Simulation summary

1. (Te_S–V_S) pair, both in one S plane, in free-standing trigonal-prismatic (2H) monolayer WS2: rev-vdW-DF2 equilibrium charge state at midgap 0.00 e
2. Ni on W's site beside a vacancy of Se in free-standing monolayer 2H-WSe2: hybrid DFT (HSE06) equilibrium charge state at midgap 0.00 e, upper limit of the stable charge-state range 1 e, smallest stable q (signed) -1 e